Computed values

Crystal; System; Theory; Force pulling the Ge back (at 158.71 fs) [eV/Å]; Force pulling the Ge back (at 201.64 fs) [eV/Å]
bare Ge(100), with buckled dimers (p(2×2)); recoil ejection of Ge from the surface, kick 50° from the outward normal at a random open azimuth to the Ge atom, which has 3 Ge-Ge bonds to the surface and is outermost, 1.28 nm² cell at 0 K, one trajectory after a recoil of 11.08 eV; r²SCAN molecular dynamics; 0.82; 0.44